DFT results

formula, system, method, remark, ¹⁷O C_Q [MHz]
InGaZnO₄ with an amorphous structure, "O atom (bonded to 2 Ga and 1 Zn; 3.42 Å from the defect) at an O vacancy (charge +2; the missing O was bonded to 1 Ga and 2 Zn; nearest metals Zn at 1.9 Å, Ga at 2.1 Å, Zn at 2.6 Å, Zn at 2.8 Å and Zn at 3.3 Å)", HSE06 on r2SCAN geometries, such values missed their lab check; a learned potential made the glass, 4.83